Task: estimate the MS1 result for Pt_Pd (site 2 of 2) in CoPd3 (I4/mmm) (on 1 of 24 sublattice sites) (remark: doubtful: the result may owe much to the strain of another method's geometry).
Answer: density of states N(E) averaged over approximately E_F ± 0.4 eV 1.241 states/eV per atom, electron spin polarization in an energy window around E_F -62.23 % and M_tot per cell 25.69 μB

Task: estimate the r²SCAN result for Ta2AlC (Cmcm).
Answer: density of states N(E) averaged over approximately E_F ± 0.4 eV 0.316 states/eV per atom